DFT results

- Pd2AuAgSn4 (P2/m), neutral Pd vacancy (next to 2 Ag and 6 Sn), 32-atom cell: DFT-r2SCAN avg. 1NN radial relaxation around the defect (+ outward, − inward) -0.085 Å, displacement d_max of the most displaced host atom 0.109 Å
- CaRh3Ga2 (P6/mmm), neutral Rh vacancy, supercell size: 36 atoms: DFT-r2SCAN avg. 1NN radial relaxation around the defect (+ outward, − inward) -0.009 Å, displacement d_max of the most displaced host atom 0.088 Å
- Au2CuZn4 (R-3m), neutral Zn vacancy (13-fold site), supercell size: 28 atoms: DFT-r2SCAN avg. 1NN radial relaxation around the defect (+ outward, − inward) -0.041 Å, displacement d_max of the most displaced host atom 0.070 Å
- In2GeSTe2 (P3m1), neutral In vacancy (next to 3 S and 3 Te), supercell size: 24 atoms: DFT-r2SCAN avg. 1NN radial relaxation around the defect (+ outward, − inward) 0.192 Å, displacement d_max of the most displaced host atom 0.600 Å
- Sn2Ge3C (Cm), neutral Ge vacancy (next to 1 C), supercell size: 30 atoms: DFT-r2SCAN avg. 1NN radial relaxation around the defect (+ outward, − inward) 0.051 Å, displacement d_max of the most displaced host atom 1.853 Å
- Fe5Ni3 (Cmmm), neutral Fe antisite on the Ni site (next to 8 Fe and 4 Ni), supercell size: 32 atoms: DFT-PBEsol avg. 1NN radial relaxation around the defect (+ outward, − inward) 0.018 Å, displacement d_max of the most displaced host atom 0.050 Å
- TiMnPd6 (P4/mmm), neutral Ti vacancy, supercell size: 32 atoms: DFT-r2SCAN avg. 1NN radial relaxation around the defect (+ outward, − inward) 0.005 Å, displacement d_max of the most displaced host atom 0.011 Å
- Sc2Ir5B2Si (P4/mbm), neutral Sc antisite on the Ir site (4-fold site), supercell size: 40 atoms: DFT-r2SCAN avg. 1NN radial relaxation around the defect (+ outward, − inward) 0.095 Å, displacement d_max of the most displaced host atom 0.096 Å
- Re4Al11 (P-1), neutral Al vacancy (site 4 of 6), supercell size: 30 atoms: DFT-r2SCAN avg. 1NN radial relaxation around the defect (+ outward, − inward) -0.066 Å, displacement d_max of the most displaced host atom 0.440 Å
- Ca6Ag16N (Im-3m), neutral Ag vacancy (12-fold site), 46-atom cell: DFT-r2SCAN avg. 1NN radial relaxation around the defect (+ outward, − inward) -0.030 Å, displacement d_max of the most displaced host atom 0.100 Å
- CuFeSe2 (P-42m), neutral Cu vacancy (6-fold site), 32-atom cell: DFT-PBEsol avg. 1NN radial relaxation around the defect (+ outward, − inward) -0.022 Å, displacement d_max of the most displaced host atom 0.062 Å
- Cd4Al6O12S (I-43m), neutral Cd-on-Al antisite, 46-atom cell: DFT-r2SCAN avg. 1NN radial relaxation around the defect (+ outward, − inward) 0.306 Å, displacement d_max of the most displaced host atom 0.402 Å
- Mn4Co5Ni (P4/mmm), neutral Ni antisite on the Mn site (14-fold site), supercell size: 40 atoms: DFT-r2SCAN avg. 1NN radial relaxation around the defect (+ outward, − inward) -0.021 Å, displacement d_max of the most displaced host atom 0.059 Å
- Au3SnSb2 (I4/mmm), neutral Au vacancy (next to 5 Sb and 1 Sn), supercell size: 30 atoms: DFT-r2SCAN avg. 1NN radial relaxation around the defect (+ outward, − inward) 0.208 Å, displacement d_max of the most displaced host atom 0.245 Å
- Ba2GeO2Te2 (P21/m), neutral Te vacancy (site 1 of 2), 28-atom cell: DFT-r2SCAN avg. 1NN radial relaxation around the defect (+ outward, − inward) -0.343 Å, displacement d_max of the most displaced host atom 0.345 Å
- CsKCl2F2 (I4mm), neutral Cs vacancy, supercell size: 30 atoms: DFT-r2SCAN avg. 1NN radial relaxation around the defect (+ outward, − inward) 0.203 Å, displacement d_max of the most displaced host atom 0.229 Å
- Ca3Ga4Al2 (C2/m), neutral Al antisite on the Ca site (12-fold site), supercell size: 27 atoms: DFT-r2SCAN avg. 1NN radial relaxation around the defect (+ outward, − inward) 0.010 Å, displacement d_max of the most displaced host atom 0.307 Å
- WMo3 (Pm-3n), neutral Mo vacancy, supercell size: 32 atoms: DFT-r2SCAN avg. 1NN radial relaxation around the defect (+ outward, − inward) -0.031 Å, displacement d_max of the most displaced host atom 0.108 Å
- Ti5Cu3Al2 (P3m1), neutral Al antisite on the Ti site (site 2 of 5), supercell size: 40 atoms: DFT-r2SCAN avg. 1NN radial relaxation around the defect (+ outward, − inward) -0.028 Å, displacement d_max of the most displaced host atom 0.180 Å
- Ag2In6Sn (Cm), neutral Sn-on-In antisite (site 6 of 6), 27-atom cell: DFT-r2SCAN avg. 1NN radial relaxation around the defect (+ outward, − inward) 0.005 Å, displacement d_max of the most displaced host atom 0.040 Å
- Hf3TiN2 (Amm2), neutral N vacancy (next to 4 Hf and 2 Ti), supercell size: 24 atoms: DFT-r2SCAN avg. 1NN radial relaxation around the defect (+ outward, − inward) 0.041 Å, displacement d_max of the most displaced host atom 0.111 Å
- La2Pt4Al3Si (P-4m2), neutral La vacancy, supercell size: 30 atoms: DFT-r2SCAN avg. 1NN radial relaxation around the defect (+ outward, − inward) -0.033 Å, displacement d_max of the most displaced host atom 0.149 Å
- Y2Rh3Si (R-3m), neutral Si-on-Rh antisite, 24-atom cell: DFT-r2SCAN avg. 1NN radial relaxation around the defect (+ outward, − inward) -0.005 Å, displacement d_max of the most displaced host atom 0.150 Å
- HfZrIr4Zn2 (P4/mmm), neutral Zr vacancy, supercell size: 32 atoms: DFT-r2SCAN avg. 1NN radial relaxation around the defect (+ outward, − inward) -0.082 Å, displacement d_max of the most displaced host atom 0.082 Å